DFT results

According to HSE06 hybrid DFT, a neutral Cu-site vacancy (next to 1 Au, 1 Cu, 1 Pd and 5 Sn) in PdAu3Cu3Sn5 (Cm) (36-atom supercell, elemental reference states) (remark: doubtful: it includes the strain energy of another functional's geometry) has an E_form of 0.46 eV. At the vdW-DF level, a neutral Ge vacancy in Ba2GeTe5 (Cm) (32-atom cell, from the pure elements) (remark: doubtful: it includes the strain energy of another functional's geometry) shows an E_form of 0.02 eV. At the DFT-LDA level, a neutral Ge-site vacancy (next to 6 Se) in Sn2Ge2S3Se5 (P3m1) (36-atom supercell, elemental reference states) shows an E_form of 2.23 eV. At the DFT (PBEsol) level, a neutral Sc vacancy (3-fold site) in Sc4SeS2 (R-3m) (28-atom cell, from the pure elements) shows an E_form of 2.34 eV. According to r2SCAN meta-GGA, a neutral Pd vacancy in Sr3Pd2As3 (P21/m) (32-atom cell, from the pure elements) has an E_form of 0.85 eV. At the DFT (PBEsol) level, a neutral C interstitial in CrRh2Co (I4/mmm) (32-atom supercell, elemental reference states) (remark: doubtful) shows an E_form of 0.02 eV. At the r2SCAN+rVV10 level, a neutral Ga antisite on the In site (site 2 of 3) in ScIn6GaN8 (C2/m) (32-atom supercell, elemental reference states) shows an E_form of -0.04 eV. At the MS-PBEl level, a neutral Hg-site vacancy (next to 1 Se and 3 Te) in CdHg3Se2Te2 (R3m) (32-atom supercell, elemental reference states) (remark: doubtful: it includes the strain energy of another functional's geometry) shows an E_form of 1.33 eV. According to SevenNet-l3i5+D3(BJ) (machine-learned potential), a neutral Zr-site vacancy in a sheet of Hf2ZrS4Se2 (36-atom supercell, elemental reference states) has an E_form of 7.02 eV. According to DFT-LDA, a neutral Se-site vacancy (next to 6 Pb) in Pb2CdSe3 (P-3m1) (24-atom supercell, elemental reference states) (remark: doubtful: it includes the strain energy of another functional's geometry) has an E_form of 2.34 eV. According to DFT-LDA, a neutral Ag-site vacancy in Ag2Zn7 (P-31m) (27-site supercell, μ_Zn at the Zn-rich limit) (remark: doubtful: it includes the strain energy of another functional's geometry) has an E_form of 1.62 eV. According to HSE06 hybrid DFT, a neutral Ir vacancy in La2RuIrP2O2 (P-4m2) (32-atom cell, from the pure elements) (remark: doubtful: it includes the strain energy of another functional's geometry) has an E_form of 2.34 eV. At the r2SCAN meta-GGA level, a neutral Al-site vacancy (site 2 of 2) in In2Al3Sb5 (I-4m2) (30-atom supercell, elemental reference states) shows an E_form of 2.97 eV. According to r2SCAN meta-GGA, a neutral Co-site vacancy (14-fold site) in Fe4Co3Ni (Pmmm) (32-atom supercell, elemental reference states) has an E_form of 1.85 eV. At the HSE06 hybrid DFT level, a neutral Al-on-Sc antisite (8-fold site) in Sc3Cu2Al (P4/mmm) (24-atom cell, from the pure elements) (remark: doubtful: it includes the strain energy of another functional's geometry) shows an E_form of 0.08 eV. According to DFT (PBEsol), a neutral O-site vacancy (site 2 of 2) in BaBiO3 (R3) (30-atom supercell, elemental reference states) has an E_form of 1.29 eV. At the MACE-MPA-0 (machine-learned potential) level, a neutral Sc antisite on the Y site (site 2 of 2) in La2Y3ScTe6 (P-1) (36-atom supercell, elemental reference states) shows an E_form of 0.48 eV. According to r2SCAN meta-GGA, a neutral N interstitial in CaLa2CSn (P4/mmm) (30-atom supercell, elemental reference states) has an E_form of -0.51 eV. According to r2SCAN+SOC, a neutral Au-on-Y antisite (next to 4 Al and 3 Au) in Y4Au3Al (Pmm2) (32-atom cell, from the pure elements) (remark: doubtful: it includes the strain energy of another functional's geometry) has an E_form of 0.76 eV. According to PET-OMat-S (machine-learned potential), a neutral Pt-site vacancy (next to 10 Pt and 2 W) in WPt5 (R32) (24-site supercell, μ_W at the W-rich limit) has an E_form of 0.89 eV. According to PET-OMat-S (machine-learned potential), a neutral K-site vacancy in Cs3KCl4 (Cmmm) (32-atom supercell, elemental reference states) has an E_form of 2.96 eV. At the DFT (PBEsol) level, a neutral Pt vacancy (site 3 of 4) in Hf2TiPt9 (P4/mmm) (24-atom cell, from the pure elements) shows an E_form of 2.43 eV. At the MACE-MPA-0 (machine-learned potential) level, a neutral Mn-site vacancy in a sheet of MnS2 (36-site supercell, μ_Mn at the Mn-rich limit) shows an E_form of 4.52 eV. At the DFT (PBEsol) level, a neutral Rb-site vacancy in Rb2NaRhBr6 (P-3m1) (30-atom supercell, elemental reference states) shows an E_form of 4.14 eV. At the TM level, a neutral In vacancy (12-fold site) in IrIn3 (Cmcm) (24-atom cell, In-rich) (remark: doubtful: it includes the strain energy of another functional's geometry) shows an E_form of 1.72 eV. According to DFT-LDA, a neutral S-site vacancy (site 1 of 2) in SnSTe (R3m) (24-atom supercell, elemental reference states) (remark: doubtful: it includes the strain energy of another functional's geometry) has an E_form of 1.51 eV. According to HSE06 hybrid DFT, a neutral As-site vacancy in La6As2P3S (C2/m) (36-atom supercell, elemental reference states) (remark: doubtful: it includes the strain energy of another functional's geometry) has an E_form of 3.79 eV. According to PET-MAD-S 1.6 (machine-learned potential), a neutral In-site vacancy (next to 2 P and 2 Sb) in In2PSb (Ima2) (32-atom supercell, elemental reference states) has an E_form of 2.75 eV. According to HSE06+D3(BJ), a neutral Li vacancy in Li2HOCl (P4mm) (40-atom cell, from the pure elements) (remark: doubtful: it includes the strain energy of another functional's geometry) has an E_form of 5.79 eV. At the HSE06 hybrid DFT level, a neutral Sr-site vacancy (14-fold site) in Sr5Ge2Sb (Fmmm) (32-atom supercell, elemental reference states) (remark: doubtful: it includes the strain energy of another functional's geometry) shows an E_form of 0.90 eV. At the HSE06 hybrid DFT level, neutral interstitial Zr in Zr3Ti4As4 (Immm) (33-atom supercell, elemental reference states) (remark: doubtful: it includes the strain energy of another functional's geometry) shows an E_form of 2.68 eV. According to SCAN, a neutral P-site vacancy (site 2 of 4) in InAlPSb (Cm) (32-atom supercell, elemental reference states) (remark: doubtful: it includes the strain energy of another functional's geometry) has an E_form of 3.52 eV.